First-principles data

PET-MAD, by classical dynamics predicts that Zn3BeTe4 (I-42m) (temperature: 1200) has a mean linear thermal expansion from 300 K to 1200 K in dynamics under a universal potential of 12.3 10⁻⁶/K.